According to DFT-LDA, a Br-for-S substitution (site 4 of 7) in trigonal Hf<sub>3</sub>TaS<sub>7</sub>Se (space group P3m1) (site fraction 1/28) (remark: doubtful: it includes the strain energy of another functional's geometry) has a substitutional energy of -0.4 eV.

According to optB86b-vdW, Ag substituting for Ru in RuRh4Al5 (space group P4/mmm) (1 in 4) (remark: doubtful: it includes the strain energy of another functional's geometry) has a substitutional energy of 1.4 eV.